We ran DD-PBE0 on HSE06 geometries on Pt replacing Al in wurtzite aluminum nitride (P63mc) (charge -1, spin 1, about Cs symmetry, nucleus: Al with 4 N at 1.85 to 1.91 Å, 3.03 Å from the atom with the most spin) (remark: the isotropic part lacks core polarization) and found that its isotropic ²⁷Al hyperfine coupling a is -3.89 MHz and its axial ²⁷Al hyperfine coupling b (A∥ = a + 2b) is 0.53 MHz.

When an Y–La defect pair (Y_Al–La_Al) in sapphire (alumina) (charge +1, spin 1/2, about C1 symmetry, nucleus: Al with 6 O at 1.79 to 2.01 Å, 1.97 Å from the atom with the most spin) is calculated with PBEsol on HSE06 geometries (remark: the isotropic part lacks core polarization), the isotropic ²⁷Al hyperfine coupling a is -11.6 MHz and the axial ²⁷Al hyperfine coupling b (A∥ = a + 2b) is 0.59 MHz.